Task: estimate the DFT-r2SCAN result for Si4CGe3 (Cm).
Answer: isotropic aggregate V_S 4.255 km/s and elastic Debye temperature θ_D 532.0 K

Task: estimate the MS0 result for N substituting for Se in 2H-NbSe2 (P63/mmc) (1 in 16) (remark: doubtful: it includes the strain energy of another functional's geometry).
Answer: energy of substitution 0.82 eV

Task: estimate the DFT-r2SCAN result for the (11-20) ordered ZrNi2In0.5Ga0.5 surface (P-3m1) (t_film = 10.4 Å).
Answer: mean distance to the closest neighbouring atom 2.518 Å, height difference between the highest and lowest nuclei in the film 9.049 Å and minimum distance between any two atoms 2.415 Å

Task: estimate the PET-OMat-S (machine-learned potential) result for IrRu8 (C2/m).
Answer: V/N 13.9 A^3/atom